{"formula": "monoclinic Ge3HfN8Si2", "sg": "No. 6", "xc": "DFT-PBE", "electron effective mass m* [m_0]": 0.36}
{"formula": "TlNaNiF4", "sg": "I4mm", "xc": "PBE+U", "electron effective mass m* [m_0]": 0.68}
{"formula": "MoS4W", "case": "freestanding sheet", "xc": "GFN1-xTB (tight binding)", "electron effective mass m* [m_0]": 0.49}
{"formula": "cubic perovskite Br3CsGe", "xc": "DFT-r2SCAN", "electron effective mass m* [m_0]": 0.12}